Calculated properties

A Zn atom (bonded to 4 O at 1.90 to 2.06 Å) in low-density non-crystalline InGaZnO4 (mass density 5.53 g/cm³) (non-defective cell, melt-quench realization 5) was studied in LAK on r2SCAN geometries (remark: such values missed their lab check; a learned potential made the glass), where its quadrupole coupling C_Q of ⁶⁷Zn equals -21.6 MHz.